Tl4AgInH8 [Cmmm] / RPBE (remark: doubtful: it includes the strain energy of another functional's geometry) / ΔEf 0.5 eV/atom
Pd₃Ca₂Ba₂MgO₈ [No. 123] / DFT (PBE) (remark: doubtful: it includes the strain energy of another functional's geometry) / ΔEf -1.7 eV/atom
Ta₂C₃ [No. 62] / DFT (PBEsol) / ΔEf -0.1 eV/atom
Pd₂LiSb [No. 225] / DFT (PBE) / ΔEf -0.6 eV/atom
AlTaO4 [I-4m2] / r2SCAN meta-GGA (remark: doubtful: it includes the strain energy of another functional's geometry) / ΔEf -3.2 eV/atom
Ca4AsSbO [I4mm] / DFT (PBE) (remark: doubtful: it includes the strain energy of another functional's geometry) / ΔEf -1.7 eV/atom
AlNb₂N₃ [No. 12] / PET-MAD-S 1.6 (machine-learned potential) / ΔEf -1.2 eV/atom
ordered Si₀.₂₅Ge₀.₇₅O₂ [No. 5] / DFT (PBEsol) / ΔEf -1.9 eV/atom
ordered PbS₀.₇₅Se₀.₂₅ [No. 166] / r2SCAN meta-GGA (remark: doubtful: it includes the strain energy of another functional's geometry) / ΔEf -0.7 eV/atom
CdBa₃P₂O [No. 123] / r2SCAN meta-GGA (remark: doubtful: it includes the strain energy of another functional's geometry) / ΔEf -1.4 eV/atom
SnTi₂ZrS₈ [No. 3] / DFT-LDA (remark: doubtful: it includes the strain energy of another functional's geometry) / ΔEf -1.2 eV/atom
Al₃In₃PAs₅ [No. 156] / PET-OMat-S+D3(BJ) (machine-learned potential) / ΔEf -0.3 eV/atom
Al₂CuPt [No. 10] / DFT (PBEsol) / ΔEf -0.5 eV/atom
Sn2SeTe [R-3m] / DFT (PBE) / ΔEf -0.4 eV/atom
Ta₂NbC₃ [No. 164] / rev-vdW-DF2 (remark: doubtful: it includes the strain energy of another functional's geometry) / ΔEf -0.7 eV/atom
Co₃Fe₅ [No. 65] / DFT (PBE) / ΔEf 0.0 eV/atom
Cd5Ge3O8 [Cm] / r2SCAN meta-GGA (remark: doubtful: it includes the strain energy of another functional's geometry) / ΔEf -1.0 eV/atom
PbScAsBr₂ [No. 187] / WC (remark: doubtful: it includes the strain energy of another functional's geometry) / ΔEf -0.6 eV/atom
HfGeO₄ [No. 65] / DFT (PBE) / ΔEf -2.5 eV/atom
NiPtFe₂ [No. 47] / vdW-DF-cx / ΔEf -0.1 eV/atom
BaBF₄I [No. 216] / PET-MAD-S 1.6 (machine-learned potential) / ΔEf -3.2 eV/atom
ordered Zr₀.₇₅Hf₀.₂₅Se₂ [No. 166] / DFT (PBEsol) / ΔEf -1.1 eV/atom
NbTaK₂O₆ [No. 123] / DFT (PBEsol) / ΔEf -2.7 eV/atom
Ga₃As₂Sb [No. 10] / MACE-MPA-0 (machine-learned potential) / ΔEf 0.0 eV/atom
Re₂W₂S₇Se [No. 156] / PBE+rVV10L (remark: doubtful: it includes the strain energy of another functional's geometry) / ΔEf -0.6 eV/atom
ZrSiSe [No. 129] / PW91 (remark: doubtful: it includes the strain energy of another functional's geometry) / ΔEf -1.1 eV/atom
Sn₂CO₆ [No. 5] / DFT-LDA / ΔEf -1.4 eV/atom
Sn₂Mn₂O₇ [No. 227] / PBE+U / ΔEf -1.8 eV/atom
Hf2Cr3CN4 [R-3m] / rSCAN (remark: doubtful: it includes the strain energy of another functional's geometry) / ΔEf -1.1 eV/atom
In₁₀HgCa [No. 191] / PET-OMAD-S (machine-learned potential) / ΔEf 0.0 eV/atom
CuNi [No. 221] / revPBE (remark: doubtful: it includes the strain energy of another functional's geometry) / ΔEf 0.1 eV/atom
ZnGa2S4 [P1] / PET-MAD-S 1.6 (machine-learned potential) / ΔEf -0.9 eV/atom